Calculated properties

compound	case	method	remark	mean ICOHP of the intact back bonds to Ir, O before the modification (surface Ir bonded to 1 F of the added atoms) [eV]	mean ICOHP of the intact back bonds to Ir, O after the modification (surface Ir bonded to 1 F of the added atoms) [eV]
F/O/Ir(111) with θ_O = 0.25 ML (fcc, 2×2) and 15.7 F nm⁻²	in-plane supercell area: 1.02 nm2	r²SCAN+rVV10	a rebuilt layer, which a real surface needn't reach; from a provisional projection	-1.50	-1.58